| Compound | Space group | Functional | Mean interband ε2 from 800 to 2500 nm |
|---|---|---|---|
| CuSrBaGe2Si | Fmmm, orthorhombic | r²SCAN | 13 |
| CrB-type zirconium monosilicide | - | r²SCAN | 36 |
| Li-Cu-Al compound Li2CuAl2 | R-3m, rhombohedral | r²SCAN | 4.0 |
| Sc4AsTe3 | Cmmm | r²SCAN | 14 |
| Pr-Zn-Pb compound Pr2Zn5Pb | Cmcm, orthorhombic | r²SCAN | 37 |
| Ni2MnIrO8 (nickel manganese iridium oxide) | Cmmm, orthorhombic | r2SCAN+U | 15 |
| Ca2Au2Al6Si3 (calcium gold aluminum silicide) | I4mm, tetragonal | r²SCAN | 32 |
| PdPtB (palladium platinum boride) | Pmn21, orthorhombic | r²SCAN | 10 |
| Fe2IrB (iron iridium boride) | Cmcm, orthorhombic | r²SCAN | 46 |
| Ti-V-Ru compound Ti5VRu6 | Immm, orthorhombic | r²SCAN | 24 |
| Ba-In-Al compound Ba2InAl | Imm2, orthorhombic | r²SCAN | 16 |
| ThOs2Si2 (thorium osmium silicide) | I4/mmm, tetragonal | r²SCAN | 20 |
| Ca2LaBiN | P4/mmm | r2SCAN+rVV10 | 8.5 |
| SrY4Zn5 | P4/mmm | r²SCAN | 23 |
| Mn7AuN2 | P4/mmm | r²SCAN | 18 |
| Ca-Au-In compound Ca2Au2In | P4/mbm, tetragonal | r²SCAN | 27 |
| Y2Hf3Zn2 | R3m | r²SCAN | 38 |
| Pd8Ga2Sn | C2/m | r²SCAN | 35 |
| Pd8GeSb2 | Immm | r²SCAN | 46 |
| Y3Mg3CuGe2 | P-62m | r²SCAN | 22 |
| Mo-Ir-Pt compound Mo2IrPt | Pmmm, orthorhombic | r²SCAN | 50 |
| Ca-Au-Zn compound Ca3Au2Zn | P4/mmm, tetragonal | r²SCAN | 9.5 |
| Mg-Pd-In compound MgPd5In2 | I4/mmm, tetragonal | r²SCAN | 26 |
| Y4C5 (yttrium carbide) | Pbam, orthorhombic | r²SCAN | 11 |
| ErMn12 | I-4m2 | r²SCAN | 34 |
| Ca3Ag2Ge4 | C2/m | r²SCAN | 19 |
| Re-Al compound ReAl6 | Cmcm, orthorhombic | r²SCAN | 25 |
| La-Zn-Ga compound La4ZnGa2 | R-3m, rhombohedral | r²SCAN | 38 |
| Zr2AlSi2 (zirconium aluminum silicide) | C2/c, monoclinic | r²SCAN | 34 |
| La-Zn-Al compound LaZn3Al | Cmme, orthorhombic | r²SCAN | 30 |
| V-Rh-Ir compound VRh2Ir | Amm2, orthorhombic | r²SCAN | 48 |
| palladium diantimonide | Pnnm, orthorhombic | r²SCAN | 28 |